crystal & space group & system & method & Ag–O distance to the 6 nearest O neighbors [Å] & force constant k of the Ag–O stretch (6 nearest O atoms) [eV/Å²] \\
\hline
IGZO & #160 & silver substitutional on indium, ordered structure, neutral charge state, 2 unpaired electrons & DFT (r2SCAN) & 2.21 & 4.1 \\